When the reaction P(SiH3)3(g) → P(SiH3)2* + SiH3* (dissociative adsorption; P(SiH3)2 goes to the Si adatom and SiH3 to the Si rest atom) at an adatom and the nearest rest atom (bare Si and bare Si) on clean Si(111)-(2×2) adatom reconstruction (periodic surface cell, 1.54 nm²) is calculated with r2SCAN+rVV10 (remark: not checked against measurements), the energy change on going from the separated reactants to the product is -2.43 eV.